Simulation summary

## TlRbHgTe [F-43m]
TASK results
strong-absorption onset (α = 10 μm⁻¹): 2.418 eV
spectral reflectance at 589 nm: 26.71 %
index of refraction n for 589 nm light: 3.139
k at 589 nm: 0.006
index of refraction n for 193 nm light: 1.381
k at 193 nm: 1.821

## alpha-GaAgO$_2$ [R$\bar{3}$m]
rMGGAC results
strong-absorption onset (α = 10 μm⁻¹): 3.397 eV
spectral reflectance at 589 nm: 17.17 %
index of refraction n for 589 nm light: 2.415
k at 589 nm: 0.000
index of refraction n for 193 nm light: 1.054
k at 193 nm: 1.080

## CsRbMgSe2 [I-4m2]
r2SCAN results
strong-absorption onset (α = 10 μm⁻¹): 2.785 eV
spectral reflectance at 589 nm: 16.89 %
index of refraction n for 589 nm light: 2.392
k at 589 nm: 0.091
index of refraction n for 193 nm light: 1.385
k at 193 nm: 1.155

## InKF$_2$Cl$_2$ [P4/mmm]
RS-DDH results
strong-absorption onset (α = 10 μm⁻¹): 7.657 eV
spectral reflectance at 589 nm: 3.958 %
index of refraction n for 589 nm light: 1.497
k at 589 nm: 0.000
index of refraction n for 193 nm light: 1.639
k at 193 nm: 0.000

## LiYO$_2$ [R$\bar{3}$m]
DD-RSH-CAM results
strong-absorption onset (α = 10 μm⁻¹): 7.147 eV
spectral reflectance at 589 nm: 6.410 %
index of refraction n for 589 nm light: 1.678
k at 589 nm: 0.000
index of refraction n for 193 nm light: 1.990
k at 193 nm: 0.002

## ScCuO2 [C2/m]
HSE06 results
strong-absorption onset (α = 10 μm⁻¹): 3.824 eV
spectral reflectance at 589 nm: 12.96 %
index of refraction n for 589 nm light: 2.125
k at 589 nm: 0.000
index of refraction n for 193 nm light: 1.843
k at 193 nm: 0.822

## IrCsRb$_2$O$_6$ [Fm$\bar{3}$m]
evGW0@PBEsol results
strong-absorption onset (α = 10 μm⁻¹): 3.207 eV
spectral reflectance at 589 nm: 17.30 %
index of refraction n for 589 nm light: 2.424
k at 589 nm: 0.000
index of refraction n for 193 nm light: 1.454
k at 193 nm: 0.004

## Bi$_2$Mg$_2$Sr [I4/mmm]
MN15-L results
strong-absorption onset (α = 10 μm⁻¹): 1.397 eV
spectral reflectance at 589 nm: 48.45 %
index of refraction n for 589 nm light: 4.552
k at 589 nm: 2.120
index of refraction n for 193 nm light: 0.607
k at 193 nm: 1.951

## SrMg2As2 [I4/mmm]
MN15-L results
strong-absorption onset (α = 10 μm⁻¹): 2.110 eV
spectral reflectance at 589 nm: 38.03 %
index of refraction n for 589 nm light: 4.166
k at 589 nm: 0.449
index of refraction n for 193 nm light: 1.145
k at 193 nm: 2.084

## CuLi$_2$RbSe$_2$ [I4mm]
r2SCAN results
strong-absorption onset (α = 10 μm⁻¹): 3.494 eV
spectral reflectance at 589 nm: 14.40 %
index of refraction n for 589 nm light: 2.223
k at 589 nm: 0.000
index of refraction n for 193 nm light: 1.582
k at 193 nm: 1.445

## BiKS$_2$ [P$\bar{3}$m1]
revPBE0 results
strong-absorption onset (α = 10 μm⁻¹): 3.581 eV
spectral reflectance at 589 nm: 21.98 %
index of refraction n for 589 nm light: 2.765
k at 589 nm: 0.000
index of refraction n for 193 nm light: 1.202
k at 193 nm: 3.365

## SrKSb [P4/nmm]
r2SCAN results
strong-absorption onset (α = 10 μm⁻¹): 2.217 eV
spectral reflectance at 589 nm: 27.60 %
index of refraction n for 589 nm light: 3.172
k at 589 nm: 0.345
index of refraction n for 193 nm light: 0.788
k at 193 nm: 0.862

## Mg5ZnO6 [P-6m2]
r2SCAN results
strong-absorption onset (α = 10 μm⁻¹): 5.043 eV
spectral reflectance at 589 nm: 7.380 %
index of refraction n for 589 nm light: 1.746
k at 589 nm: 0.000
index of refraction n for 193 nm light: 1.865
k at 193 nm: 0.312

## NbAlSr$_2$O$_6$ [Fm$\bar{3}$m]
PBEsol results
strong-absorption onset (α = 10 μm⁻¹): 3.805 eV
spectral reflectance at 589 nm: 16.47 %
index of refraction n for 589 nm light: 2.366
k at 589 nm: 0.000
index of refraction n for 193 nm light: 1.950
k at 193 nm: 0.275

## YKS$_2$ [P$\bar{3}$m1]
r2SCAN results
strong-absorption onset (α = 10 μm⁻¹): 3.611 eV
spectral reflectance at 589 nm: 15.83 %
index of refraction n for 589 nm light: 2.321
k at 589 nm: 0.000
index of refraction n for 193 nm light: 2.560
k at 193 nm: 1.598

## Mg$_2$SrSb$_2$ [I4/mmm]
r2SCAN results
strong-absorption onset (α = 10 μm⁻¹): 2.002 eV
spectral reflectance at 589 nm: 43.27 %
index of refraction n for 589 nm light: 4.694
k at 589 nm: 0.822
index of refraction n for 193 nm light: 0.785
k at 193 nm: 2.125